Computed values

| formula | space group | system | theory | result |
|---|---|---|---|---|
| tetragonal zirconium nickel silicide (ZrNi₂Si₂) | I4/mmm | substitutional Ge on the Ni site (Ge_Ni), 1/10 substitution | r²SCAN | substitution energy 2.21 eV |
| rhombohedral indium aluminum nitride (In₄AlN₅) | R3m | - | r²SCAN | calculated largest spacing between adjacent energy levels near the Fermi level 0.311 eV; calculated energy of the lowest unoccupied state relative to the highest occupied state 0.311 eV |